With ωB97M-V/SMD//B3LYP-D4 with no outer waters, we obtain for the [Ba(NO3)(H2O)8]⁺ cation in water (distorted capped square antiprismatic, singlet, ligand bound by 1 O; ligand, in any protonation state: nitrate) a Wiberg bond order from Ba to the ligand's O of 0.05 and a highest Wiberg bond order from Ba to water of 0.04.